Computed values

PBEsol run on Ag2 Li1 O6 Sc3 (No. 12) finished: elastic Debye temperature = 387.4 K
HSEsol run on ordered SrSe₀.₅S₀.₅ (No. 123) (remark: doubtful: it includes the strain energy of another functional's geometry) finished: energy of mixing from SrS and SrSe in the Fm-3m structure = 14.38 meV/atom